A defect pair of an iron atom occupying a gallium lattice site and a fluorine interstitial (Fe_Ga–F_i) in wurtzite GaN (P63mc, no. 186) (charge -1, spin 5/2, about Cs symmetry, nucleus: F with 1 Fe at 1.95 Å and 2 Ga at 1.99 Å, part of the defect, 1.95 Å from the atom with the most spin) was studied in PBEsol on HSE06 geometries, where its net spin on the atom (in its Voronoi cell) equals 0.082 electrons.

A cobalt atom occupying a zinc lattice site (Co_Zn) in zincblende ZnS (under the most favourable growth conditions for the dopant, Δμ_Co = -0.32 eV and Δμ_Zn = -1.23 eV relative to the elemental phases) was studied in r2SCAN with HSE06 band edges (remark: not checked against measurements), where its formation energy with Fermi level at valence band top (charge 0) equals 0.08 eV, its formation energy with Fermi level at valence band top (charge -1) equals 2.82 eV and its formation energy with Fermi level in mid gap equals 0.08 eV.

Within HSE06 at r2SCAN's lattice, a sulfur atom occupying a silicon lattice site (S_Si) in 4H-SiC (P63mc, no. 186) (4H polytype, charge +2, C3v symmetry, local vibrational mode: the highest of 3, mostly of atoms other than the defect's S, in a phonon gap) (remark: its lab check passed, but had no case like this) is found to have a harmonic wavenumber of 711 cm-1.

Within G0W0@ωB97X-D3(BJ)//ωB97X-D3(BJ), gaseous LaCp (name: (cyclopentadienyl)lanthanum) (remark: not checked against measurements; a ground state's spin is unsure; spin-contaminated) is found to have a binding energy of occupied level 1 (counted from the highest, with levels of like energy grouped) of 5.0 eV, a binding energy of occupied level 2 (counted from the highest, with levels of like energy grouped) of 8.8 eV, a binding energy of occupied level 3 (counted from the highest, with levels of like energy grouped) of 12.7 eV, a binding energy of occupied level 4 (counted from the highest, with levels of like energy grouped) of 13.0 eV, a binding energy of occupied level 5 (counted from the highest, with levels of like energy grouped) of 13.6 eV and a binding energy of occupied level 6 (counted from the highest, with levels of like energy grouped) of 17.4 eV.

a free-standing (11-20) film of 6 cation layers cut from α (corundum, R-3c) Al2O3 (indexed on a 4.8 × 4.8 × 13.0 Å cell, with 1 × (3 O replaced by 2 N) on each face per 36 Å² cell) was studied in one-shot HSE06 on r2SCAN+rVV10 orbitals and geometries (remark: not checked against measurements; the k-mesh can miss a band edge), where its electron affinity (from the bulk band edge, mean of both faces) equals 0.32 eV.

Ti(CH3)Cl3 adspecies on the Al termination of Al3Ti(110) was studied in RPBE//rev-vdW-DF2 (remark: the same calculation in rev-vdW-DF2 missed its lab check on binding energies), where its harmonic free energy of adsorption at 10 Pa (200 °C) equals 0.56 eV, its harmonic free energy of adsorption at 10 Pa (300 °C) equals 0.85 eV and its harmonic free energy of adsorption at 10 Pa (400 °C) equals 1.14 eV.

A defect pair of a zirconium atom occupying an aluminum lattice site and a hydrogen interstitial (Zr_Al–H_i) in wurtzite AlN (charge +1, spin 1/2, about Cs symmetry, nucleus: Al with 4 N at 1.88 to 1.90 Å, 3.63 Å from the atom with the most spin) was studied in HSE (remark: this charge is never the stable one; the isotropic part lacks core polarization), where its principal ²⁷Al hyperfine value (smallest in size) equals 7.21 MHz, its principal ²⁷Al hyperfine value (middle in size) equals 7.57 MHz and its principal ²⁷Al hyperfine value (largest in size) equals 9.90 MHz.

Within r²SCAN, an unsaturated bond on a Si atom bonded to three C atoms, close to the interface of Al2O3 on 4H-SiC(0001) (0.8 Å into the 4H-SiC from interface 1, the Si face, (0001), of 4H-SiC against Al2O3, total charge 0, reaction: Si• + HCl → Si-Cl + H) (remark: one path at one site in one model; the path dips below its end; not checked against measurements) is found to have an energy of the final state relative to the neutral dangling bond alone and HCl in the gas of 0.20 eV.

An In atom (bonded to 4 O at 2.03 to 2.22 Å; 2.9 Å from the defect's centre; 5.7 Å into the amorphous InGaZnO4 from the other interface) at an O vacancy with added Cl (charge +1; 6.4 Å into the amorphous InGaZnO4 from the interface) in a stack of a-SiO2-coated a-InGaZnO4 (model structure 2) was studied in r2SCAN ΔSCF on HSE06 geometries (remark: atoms' shifts narrowly missed their lab check; one small model of the interface; includes a wider rearrangement of the stack), where its core-level In 3d binding-energy shift (relative to the same atom without the defect) equals -0.14 eV.

Within r2SCAN-D4/SMD//B3LYP-D4, the aqueous cleavage of the Si-Si bond of SiH-Si at a corner of a ten-atom cage cut from silicon and capped with H, as on a (111) face (a cluster model of silicon) by water (helped by H3PO4) (3 extra explicit H2O, [etchant] = 1 M, associative pathway) (remark: this method missed its lab check; the change with temperature is unreliable) is found to have a log10 of the Eyring rate per bond in s⁻¹ (80 °C, 1 mol/L of etchant) of -12.3 and a log10 of the Eyring rate per bond in s⁻¹ (160 °C, 1 mol/L of etchant) of -9.4.

Within r²SCAN, NaCl-type AlN with 25% Be and 25% Ti substitution on the cation sublattice (unstressed, disorder represented by a single Al24Be12Ti12N48 quasirandom cell) (remark: the same calculation in r2SCAN+rVV10 missed its lab check) is found to have an energy relative to the wurtzite phase of 234.2 meV per formula unit.

CHCH(CH)O(ads) → CHCHO(ads) + CH(ads) on Ir(100) was studied in harmonic transition-state theory on RPBE//rev-vdW-DF2, where its log10 of the forward rate constant in s⁻¹ (200 °C) equals 8.2, its log10 of the forward rate constant in s⁻¹ (300 °C) equals 9.2, its log10 of the forward rate constant in s⁻¹ (400 °C) equals 9.9 and its log10 of the backward rate constant in s⁻¹ (300 °C, per site at unit coverages) equals -1.9.

perovskite-type BaZrO3 with 1 Zr atom and 2 O atoms removed from a cell of 8 formula units (lowest in energy of the configurations tested, no applied stress, space group Pm, referred to pseudocubic axes a ≤ b ≤ c) was studied in r2SCAN+rVV10 (remark: not checked against measurements; includes local shifts around the defects), where its mean polar displacement of Zr along a equals 0.043 Å, its mean polar displacement of Zr along b equals 0.054 Å and its mean polar displacement of Zr along c equals 0.000 Å.

A Ga atom (neighbours O at 1.84, 1.84 and 1.86 Å; H at 1.62 Å; nearest metal Ga at 3.05 Å; 1.62 Å from the defect) at an O vacancy with one H 2.2 Å away (charge -1; as H on metal; the missing O was bonded to 2 Ga and 1 Zn; the metals nearest to the vacant site are Ga at 1.6 Å, Ga at 1.7 Å, Zn at 2.4 Å, Ga at 3.0 Å and Ga at 3.1 Å) in amorphous Ga-Zn-O with Ga:Zn = 5:1 was studied in r²SCAN (remark: not checked against measurements; a learned potential made the glass; metals trap two of the electrons; without the cell's charged background, about 0.2 eV higher per unit of positive charge; with the core hole its sign may differ), where its initial-state Ga 1s binding-energy shift (relative to its element's mean in the defect-free film) equals 0.58 eV and its initial-state Ga 1s binding-energy shift (relative to the same atom without the defect) equals 0.25 eV.

Within PW6B95-D3(BJ)//ωB97X-D3(BJ), the bimolecular gas-phase addition step BCl3 + OsO4 → OsO3(BCl2O)Cl (remark: not checked against measurements) is found to have a reaction enthalpy at 298 K of 22.3 kJ/mol.

Within ωB97X-D3(BJ), gaseous In(NMe3)⁻ (triplet, in loosely held pieces, anion of: (trimethylamine)indium) is found to have a zero-point energy of 3.297 eV.

Decohesion at a (111) layer of germanium atoms substituting for silicon in cubic CoSi2 (Fm-3m, no. 225) (CaF2-type structure, coverage 2.05 Ge nm⁻² or 1 per 4 2D primitive cells, neutral supercell, fracture between atomic layers separated by 1.53 Å, both surfaces Si-terminated, reference with Ge already in the crystal) was studied in r²SCAN, where its Bader charge of Ge equals 0.22 e, its shortest Ge-Co distance equals 2.332 Å and its expansion normal to the sheet equals 0.00 Å.

Within B2GP-PLYP-D3(BJ)//ωB97X-D3(BJ), the gas-phase ion-pair formation e⁻ + As(NEt2)2(OH) → As(NEt2)2⁺ + OH⁻ + e⁻ (remark: not checked against measurements) is found to have a thermochemical threshold energy at 0 K of 7.38 eV.

A C atom (in C8H20HfN2; bonded to 2 H, N and C; C-N 1.45 Å, C-C 1.53 Å) of the adsorbed product of the step O-Hf(NEt2)3* + H → O-Hf(NEt2)2* + HNEt2 (earlier: Hf(NEt2)4 binds at O-H and loses NEt2 as HNEt2) on α-cristobalite SiO2(101) with 4.9 single silanols per nm² (coverage 0.61 per nm²) was studied in PBEsol ΔSCF on r2SCAN+rVV10 geometries (remark: its lab check passed, but had no case like this; the product may have lower forms), where its core-level C 1s binding energy (from the vacuum level of the adsorbate-free surface, calibrated to one measured line) equals 291.03 eV.

Within transition-state theory on r2SCAN+rVV10, the reaction Na-O + H2 → Na-H + H-O of one molecule with one Na-O bond in Na2Si2O5 glass (at one typical 2.23 Å bond of the attacked NaO5 unit, leaving-group O attached to 1 Si and 3 Na, its other bonds at 97°, 97° and 134° to this one) (remark: not checked against measurements; a learned potential made the glass; other bonds change too; may be several orders of magnitude too high; the search is unsure in glasses with a metal; the attacked bond doesn't fully break; no tunnelling or back reaction) is found to have a log10 of the rate constant in s⁻¹ (once the molecule is beside the bond, 25 °C) of -20.8 and a log10 of the rate per bond in s⁻¹ (in equilibrium with the gas at 1 bar, 25 °C) of -25.1.

Within RPBE ΔSCF on r2SCAN+rVV10 geometries, a surface Ta atom (bonded to H and 10 Ta, and to Si of the adsorbate; level with the adsorbate-free surface's top heavy atom) beside reacted SiH2I2 (split into SiH (on Ta), H (on Ta) and 2 × I (on Ta)) on bare (110)-oriented tantalum surface (adsorbate coverage of 0.81 per nm²) (remark: its lab check passed, but had no case like this; other products may be lower) is found to have a core-level Ta 4f7/2 binding energy (from the Fermi level, calibrated to one measured line) of 21.77 eV and a core-level Ta 4f7/2 binding-energy shift (relative to the substrate's own line) of 0.20 eV.

The reaction In-O + HF → In-F + H-O of one molecule with one In-O bond in amorphous InGaZnO4 (at one 2.26 Å bond picked as typical, with the attacked In bonded to 6 O, and the leaving O to 2 Zn and 2 In at angles of 90°, 99° and 132° to the bond) was studied in r2SCAN+rVV10 (remark: this method missed its lab check on reaction energies; a learned potential made the glass; other bonds change too; the search is unsure in glasses with a metal; the molecule falls apart with no barrier), where its free energy of reaction (each gas at 1 bar, 25 °C) equals 0.69 eV, its free energy of reaction (each gas at 1 bar, 400 °C) equals 1.28 eV and its free energy of reaction (each gas at 1 bar, 900 °C) equals 2.04 eV.

Within RPBE ΔSCF on r2SCAN+rVV10 geometries, a Cl atom (bonded to Ti of the surface; one of 2 alike) of reacted MoOCl4 (split into Cl2Mo (on Si and Ti), O (on Si and Ti) and 2 × Cl (on Ti)) on pristine C54 TiSi2(001) (adsorbate coverage of 0.64 per nm²) (remark: its lab check passed, but had no case like this; the thin slab distorts; the surface is metastable, as it has a lower form; other products may be lower) is found to have a core-level Cl 2p3/2 binding energy (from the Fermi level, calibrated to one measured line) of 197.95 eV.

Within HSE06 ΔSCF on r2SCAN geometries, an O atom (neighbours Zn at 2.02 Å (which has 5 O), In at 2.03 Å (5 O), In at 2.05 Å (6 O)) in amorphous indium gallium zinc oxide with an atomic ratio of In:Ga:Zn = 5:1:3 (sample 5, generated by quenching, no defect introduced) (remark: not checked against measurements; a learned potential made the glass) is found to have a core-level O 1s binding-energy shift (relative to its element's mean in the defect-free film) of -0.40 eV.